First-principles data

compound & symmetry & case & functional & remark & result \\
\hline
ordered Al$_{1.5}$Ga$_{0.5}$O$_3$ & R3 & $\mathrm{v_{Al}}^{×}$ (site 3 of 3), 40 atoms per supercell & DFT-PBEsol & - & mean outward relaxation of the nearest neighbours around the defect 0.155 Å; largest atomic shift in the host crystal 0.178 Å \\
SnGeSi & P3m1 & $\mathrm{v_{Si}}^{×}$ (next to 4 Sn), 24-atom supercell, elemental reference states & TPSS & doubtful: it includes the strain energy of another functional's geometry & E$_{form}$ 1.03 eV \\